{"formula": "INiO₆Sc", "sg": "P-31c", "xc": "DFT (r2SCAN)", "nearest neighbours (I–O) [Å]": 1.89, "nearest neighbours (Sc–O) [Å]": 2.10, "nearest neighbours (Ni–O) [Å]": 2.14}
{"formula": "Sc8Zn2In", "sg": "C2/m", "xc": "DFT (r2SCAN)", "Curie Weiss temperature [K]": 10}